DFT results

hydroxylated α-quartz SiO$_2$(0001) (9.7 geminal OH/nm²), reacted CH2 (turned into CH3O (with OH from the slab, on Si)), coverage 0.70 per nm²; r2SCAN on r2SCAN+rVV10 geometries (remark: other products may be lower); ΔE$_{vac}$ (adsorbate-covered minus adsorbate-free surface) -0.14 eV